Simulation summary

ordered Zr₀.₂₅Ti₀.₇₅Ru (Pmmm); DFT-r2SCAN; EFG V_zz (Zr): 1.22 ×10²¹ V/m²; Zr-site field-gradient asymmetry parameter: 0.72; absolute value of eQV_zz/h at the zirconium nucleus: 5.21 MHz; highest nuclear quadrupole resonance frequency of zirconium: 1.44 MHz
Au1 La1 Te2 (P4̄2₁m); r²SCAN+rVV10; 5d-projected electron count per La site in the occupied bands: 2.0; 4f-projected electron count per La site in the occupied bands: 0.2; VBM-referenced center of mass of the occupied La 4f partial DOS: -1.32 eV; 5d-projected electron count per Au site in the occupied bands: 9.8; VBM-referenced center of mass of the occupied Au 5d partial DOS: -3.50 eV; 5s-projected electron count per Te site in the occupied bands: 1.7
Cu2 Pu1 Rb2 S4 (C2/m); r²SCAN shifted to the HSE06 gap; long-wavelength limit of the optical refractive index n_∞: 2.66; high-frequency relative permittivity: 7.06; index of refraction at 589 nm: 1.77; Δn (long-wavelength limit): 0.832; birefringence value (Δn) at λ = 589 nm: 1.282; absorption threshold for vertical transitions at α = 1 μm⁻¹: 1.22 eV
Ba2 Ge1 S4 (Ama2); r²SCAN+rVV10; ΔE_f: -1.7 eV/atom